Calculated properties

1. initially bare anatase TiO2(101), after replacing 7.8 O per nm² by S, 1.16 nm² cell: r²SCAN+rVV10 (remark: from a provisional projection) ⟨ICOHP⟩ of S–Ti bonds, added S bound to 2 Ti -4.22 eV, mean ICOBI per S–Ti bond, added S with 2 Ti neighbours 1.01